Simulation summary

| formula | case | method | remark | result |
|---|---|---|---|---|
| reaction MoCpCl2* → MoCpCl* + Cl* on Mo(110) | - | r2SCAN+rVV10//rev-vdW-DF2 | this method puts whole depositions too far uphill | ΔE_rxn (species adsorbed separately) -0.75 eV |
| electron-induced heterolytic cleavage SbOF3 → SbOF2⁺ + F⁻ in the gas phase | - | PBE0-D3(BJ)//ωB97X-D3(BJ) | not checked against measurements; a ground state's spin is unsure | thermodynamic threshold energy at 0 K 11.36 eV |
| polar orthorhombic (Pca21) HfO2 with Pb on 9.38% of the cation sites and compensating vacancies on 4.69% of the O sites | stress-free, one quasi-random Hf29Pb3O61 cell | DFT-LDA | not checked against measurements | lattice constant a 5.227 Å; cell length b 4.968 Å; unit-cell dimension along the c axis 5.060 Å |
| a-InGaZnO (In:Ga:Zn = 2:2:1) | Zn atom (bonded to 4 O; 2.60 Å from the defect) at interstitial H (charge +1; as a hydroxyl; nearest metals Ga at 2.4 Å, In at 2.5 Å, Ga at 2.5 Å, Zn at 2.6 Å and Ga at 2.9 Å) | r2SCAN meta-GGA | not checked against measurements; a learned potential made the glass; without the cell's charged background, about 0.2 eV higher per unit of positive charge; with the core hole its sign may differ | Zn 1s XPS binding energy shift (initial-state approximation) referenced to the mean of all Zn sites in the defect-free film 0.22 eV; initial-state ΔBE(Zn 1s) vs. the same atom without the defect 0.11 eV |
| gaseous TiF(OH)2⁻ | anion of: fluorodihydroxotitanium | ωB97M-V//ωB97X-D3(BJ) | - | spin multiplicity of the lowest electronic state 1 |
| EtSH adsorbed on amorphous Al2O3 with 7.2 F per nm² | coverage 0.90 per nm², intact | r2SCAN+rVV10 | one small patch, and a learned potential made the glass; the surface is metastable, as it has a lower form; a bond of the surface opens | Bader net charge on the adsorbed molecule or its fragments 0.07 e; VL shift upon adsorption -0.83 eV |
| cubic scandia | substitutional N on the O site complexed with the O vacancy, charge -1, atom: N with 4 Sc at 2.05 to 2.10 Å, part of the defect | r2SCAN meta-GGA | leaves out electrons in basins with no nucleus | ground-state q_Bader(N) -1.75 e |
| gas-phase reaction Mo(N(CH3)2)4 + SiH3OH → Mo(N(CH3)2)3(OSiH3) + HN(CH3)2 | second reactant: a molecular model of a lone silanol, in its smallest model; surface modeled: silica | ωB97M-V//ωB97X-D3(BJ) | not checked against measurements | enthalpy of the singlet transition state relative to the separated reactants at 298 K -16.8 kJ mol⁻¹ |
| B-niobium(V) oxide | substitutional As on the Nb site | DD-RSH-CAM | the carriers may be the host's own; a charge may not be stable | (+4/+3) level relative to the valence band maximum 1.68 eV; (+4/+3) level's depth below the conduction band minimum 3.29 eV; (+3/+1) level relative to the valence band maximum 1.87 eV; (+3/+1) level's depth below the conduction band minimum 3.10 eV; (+1/0) level relative to the valence band maximum 1.91 eV; (+1/0) level's depth below the conduction band minimum 3.06 eV |
| r-TiO2 (rutile phase) | (100) film strained 50% of the way to the lattice of RuO2, space group Pnn2 | r2SCAN+rVV10 | not checked against measurements | calculated band gap 2.25 eV |
| Si nitride Si-N bond cleavage by HF2⁻ (Si(NH2)2(OH)-NH2 cluster, aqueous phase) | 3 further explicit waters, etchant at 1 mol/L, associative path | ωB97M-V/C-PCM//B3LYP-D4 | this method missed its lab check; ωB97M-V's Si-N barriers are far below those from measured etch rates | Gibbs free energy barrier at 25 °C (largest rise from the reactants or any preceding minimum) 48.5 kJ mol⁻¹; log10 of the Eyring rate constant per bond (s⁻¹) at 25 °C and 1 M etchant 4.3 |
| *Al(N(CH3)2)3Cl → *Al(N(CH3)2)3 + *Cl on RhAl(110) (Al/Rh termination) | - | optB88-vdW//rev-vdW-DF2 | this method puts whole depositions too far uphill | ΔE_rxn (species adsorbed separately) -0.21 eV |
| gaseous SbH(SiMe3) | name: hydrido(trimethylsilyl)antimony | ωB97M-V//ωB97X-D3(BJ) | not checked against measurements | IE_ad (rearranged cation structure) 7.53 eV |
| amorphous Si3N4 with 4.3 NH2 and 4.3 NH per nm² | TaCl5 adsorbed, 1.16 nm² cell | optB88-vdW//r2SCAN+rVV10 | not checked against measurements; includes a surface proton's move; one patch of a glass that a learned potential made; the slab has a lower form | molecular adsorption energy (negative if bound) -1.99 eV |
| single tungsten adatom on an unsupported perfect monolayer of h-BN | where it lands | r2SCAN+rVV10 | - | Bader charge on the W atom 0.08 e; Hirshfeld magnetic moment of W 5.57 μB; total spin magnetic moment 6 μB; nearest-neighbor W–N distance 2.73 Å; nearest-neighbor W–B distance 3.09 Å |
| glassy InGaZnO4 | H atom (neighbours Ga at 1.58 Å (which has 3 O), Zn at 1.95 Å (3 O); nearest O at 2.72 and 2.75 Å) at an O vacancy holding one H (charge -1; as H on metal; the missing O was bonded to 2 Ga and 1 Zn; nearest metals Zn at 1.6 Å, Ga at 1.8 Å, Ga at 1.9 Å, Zn at 3.2 Å and In at 3.3 Å) | HSE06 on r2SCAN geometries | such values missed their lab check, which had only other elements; a learned potential made the glass; it may ionize in a larger cell; metals trap two of the electrons, and in HSE06 such forms are almost never as stable as charge +1 | ²H quadrupole coupling constant C_Q 0.082 MHz; electric field gradient asymmetry parameter 0.10 |